{"compound": "SrIn2Ag", "space_group": "P4/mmm, #123", "system": "under uniaxial strain of -1.5% in the [100] direction", "method": "PBE", "calculated E_gap [eV]": 0.0}